Na2Ca(PO4)F (P21/c): calculated and measured properties

### Density
| source | value | notes |
|---|---|---|
| r2SCAN meta-GGA | 2.91 g/cm³ | calculated |
| expt. | 2.85 g/cm³ | nacaphite |